At the optB88-vdW//rev-vdW-DF2 level, C2H6 adsorbed on Ir(211) (remark: the same calculation in rev-vdW-DF2 missed its lab check on binding energies) shows a harmonic Gibbs free energy of adsorption at 10 Pa and 200 °C of 0.60 eV, a harmonic Gibbs free energy of adsorption at 10 Pa and 300 °C of 0.81 eV and a harmonic Gibbs free energy of adsorption at 10 Pa and 400 °C of 1.01 eV. According to r²SCAN, Al on Ga's site next to interstitial O in InGaZnO4 (P2/m) (Ga and Zn ordered in rows, charge -2) has a Bader charge on a single O atom at 0.9 Å from the defect centre of -1.46 e, a Bader charge on a single O atom at 1.9 Å from the defect centre of -1.29 e, a Bader charge on a single Ga atom at 1.9 Å from the defect centre of 1.92 e, a Bader charge on a single Zn atom at 2.0 Å from the defect centre of 1.33 e, a Bader charge on a single Zn atom at 2.1 Å from the defect centre of 1.35 e and a Bader charge on a single O atom at 2.2 Å from the defect centre of -1.36 e. At the B2GP-PLYP-D3(BJ)//ωB97X-D3(BJ) level, the gas-phase dissociative electron attachment e⁻ + TaMeCl2 → TaMeCl⁻ + Cl (remark: not checked against measurements; a ground state's spin is unsure) shows a thermodynamic threshold energy at 0 K of 3.94 eV. At the ωB97M-V//ωB97X-D3(BJ) level, the gas-phase dissociation (SiH3)2O⁺ → SiH3 + SiH3O⁺ (rearranged) (remark: not checked against measurements) shows a dissociation energy (T = 0 K) of 0.99 eV. According to ωB97M-V//PBE0-D3(BJ), the gas-phase reaction ScCl3 → ScCl2 + Cl (remark: not checked against measurements) has a bond strength as the dissociation enthalpy at T = 298 K of 490.5 kJ/mol, a Gibbs free energy of reaction at 298 K and 1 bar of 450 kJ/mol, a Gibbs free energy of reaction at 500 K and 1 bar of 422 kJ/mol and a Gibbs free energy of reaction at 700 K and 1 bar of 393 kJ/mol. According to ωB97M-V//ωB97X-D3(BJ), the gas-phase dissociation SnMe2(OH)⁺ → SnMe(OH) + CH3⁺ (remark: not checked against measurements) has a dissociation energy (T = 0 K) of 4.39 eV. According to PBEsol ΔSCF on HSE06 geometries, an O atom (bonded to 3 Hf at 1.97 to 2.17 Å; 2.1 Å from the defect's centre; 2.2 Å into the amorphous HfO2 from the interface) at an O vacancy (charge 0; 4.1 Å into the amorphous HfO2 from the interface) in a stack of amorphous HfO2 on amorphous Al2O3 (remark: atoms' shifts narrowly missed their lab check; one small model of the interface) has an O 1s core-level shift relative to the same atom in the defect-free structure of 0.14 eV, an O 1s core-level shift in the initial-state approximation, with respect to the same atom in the absence of the defect of 0.20 eV and an O 1s chemical shift due to final-state effects, relative to the same atom in the defect-free system of -0.06 eV. According to harmonic transition-state theory on rev-vdW-DF2, SiCl3CH2CHCH2* dissociation to CH2CHCH2* + SiCl3* on NiSi2(111)-Si (remark: this method missed its lab check on barriers) has a log10(kf/s⁻¹) at 200 °C of -1.0, a log10(kf/s⁻¹) at 300 °C of 1.6, a log10(kf/s⁻¹) at 400 °C of 3.4, a log₁₀(k_−1/s⁻¹), reverse step, per site with θ = 1 for each reacting adsorbate, T = 300 °C of -1.8 and a log10 of the probability of reaction per surface impingement from the gas at 300 °C of -7.9. At the PBE0-D3(BJ)//ωB97X-D3(BJ) level, the gas-phase dissociative ionization e⁻ + W(NH2)3 → W(NH2)2⁺ + NH2 + 2 e⁻ (remark: not checked against measurements) shows a thermodynamic threshold energy at 0 K of 10.56 eV. At the rev-vdW-DF2 level, the rhodium (211) surface with adsorbed CH2CHCHCH2 (in-plane cell area 1.07 nm²) shows an adsorption energy per adsorbate averaged over the adlayer, 0.9 per square nanometre, negative if bound of -2.88 eV, an adsorption energy per adsorbate averaged over the adlayer, 1.9 per square nanometre, negative if bound of -2.83 eV, an adsorption energy per adsorbate averaged over the adlayer, 2.8 per square nanometre, negative if bound of -2.47 eV and an adsorption energy per adsorbate averaged over the adlayer, 3.7 per square nanometre, negative if bound of -2.21 eV. According to a collision-limit estimate on ωB97M-V//PBE0-D3(BJ), the gas-phase reaction Rh(iPr-amd)(C2H4)2 → Rh(C2H4)2 + iPr-amd (iPr-amd: N,N'-diisopropylacetamidinato) (remark: not checked against measurements; unsure, as CCSD(T) disagrees) has a log₁₀ of the upper-bound high-pressure-limit rate coefficient in s⁻¹ at 200 °C of -12.3, a log₁₀ of the upper-bound high-pressure-limit rate coefficient in s⁻¹ at 300 °C of -6.5 and a log₁₀ of the upper-bound high-pressure-limit rate coefficient in s⁻¹ at 400 °C of -2.4. According to RPBE//rev-vdW-DF2, the reaction AlH2(EtCp)* → AlH(EtCp)* + H* on Al/Ni-terminated NiAl(110) (remark: no saddle, as the path falls straight to the products) has a barrier along the proposed path, relative to the adsorbed reactant of 0.11 eV and a barrier along the proposed path, relative to the gas-phase reactant of -1.13 eV.